DFT results

| compound | symmetry | system | theory | remark | highest Γ-point phonon frequency [cm-1] |
|---|---|---|---|---|---|
| Fe₂Pt₅Ni | No. 139 | -3.6% biaxial strain parallel to (001), zero out-of-plane strain | MACE-MPA-0 (machine-learned potential) | without LO-TO splitting | 268 |
| ZnMgAg₂As₂ | No. 115 | - | DFT (PBEsol) | without LO-TO splitting | 237 |
| CuAgSb | No. 216 | under biaxial strain of -3% in the (001) plane | HSE06 hybrid DFT | without LO-TO splitting | 184 |
| W2Nb2GeSi7 | P4mm | - | DFT (PBEsol) | without LO-TO splitting | 413 |